DFT results

With r2SCAN meta-GGA, we obtain for a Ta atom occupying a W lattice site neighboring a vacancy on the Se sublattice (Ta_W–V_Se) in 2H-WSe2 (2H structure, lattice parameters fixed at measured values, net charge -1) (remark: such values missed their lab check, which had only other elements) a ΔE_B(W 4f) relative to the perfect crystal (initial state, mean of 2 atoms 2.5 Å from the defect centre) of -0.48 eV, a ΔE_B(Se 3d) relative to the perfect crystal (initial state, mean of 2 atoms 2.6 Å from the defect centre) of -0.60 eV, an initial-state Se 3d core-level shift ΔE_B with respect to the perfect crystal for the atom at 2.8 Å from the defect centre of -0.73 eV, a ΔE_B(Se 3d) relative to the perfect crystal (initial state, mean of 2 atoms 3.4 Å from the defect centre) of -0.37 eV, a ΔE_B(W 4f) relative to the perfect crystal (initial state, mean of 2 atoms 3.5 Å from the defect centre) of -0.39 eV and a ΔE_B(Se 3d) relative to the perfect crystal (initial state, mean of 2 atoms 3.6 Å from the defect centre) of -0.55 eV.